Simulation summary

| formula | space group | functional | mean atomic volume [Å³/atom] |
|---|---|---|---|
| ZrHf4Pb5O15 | R3c, No. 161 | r2SCAN | 14.3 |